Calculated properties

one-layer CuYP2Se6 sheet adopting the CuInP2S6 structure, antipolar configuration, cell rows with alternating polarization, in-plane lattice fixed to the polar form | r²SCAN+rVV10 (remark: not checked against measurements) | energy relative to the polar form: -27.1 meV per 10-atom cell
one-layer CuScP2Se6 sheet adopting the CuInP2S6 structure, lowest-energy structure from a 1×2 supercell search, polar-phase lattice, space group P1 | r²SCAN+rVV10 (remark: not checked against measurements; only roughly relaxed, and may have returned to the polar or another known form) | energy relative to the polar form: -65 meV per 10-atom cell | magnitude of the electrostatic potential step across it: 0.16 V | thickness between its outer atomic planes: 3.89 Å
one-layer CuInP2Se6 sheet adopting the CuInP2S6 structure, εxx = εyy = -2%, non-polar configuration with a and b of the polar phase | r²SCAN+rVV10 (remark: not checked against measurements) | energy relative to the polar form: 47.02 meV per 10-atom cell